First-principles data

| Formula | Case | Theory | Remark | Clamped-ion piezoelectric constant e33 [C/m2] | ion-relaxation contribution to e33 [C/m2] | Elastic stiffness coefficient C33, clamped-ion contribution [GPa] |
|---|---|---|---|---|---|---|
| wurtzite GaN with Zn on 8.33% of the cation sites and Ti on 8.33% of the cation sites | (0001) film at -2% biaxial strain, one quasi-random Ga40Zn4Ti4N48 cell, single domain | r2SCAN+rVV10 | - | -1.03 | 1.63 | 475 |
| polar orthorhombic ZrO2 (space group 29) with cation-site Mg at 3.12% and compensating O vacancies on 1.56% of the O sublattice | ε_biax = +3%, (111) film, one Zr31MgO63 SQS, monodomain, axes: 1 long, 3 along P (P = 0 in fluorite) | r2SCAN+rVV10 | the polar phase is strongly distorted | 0.56 | -1.82 | 409 |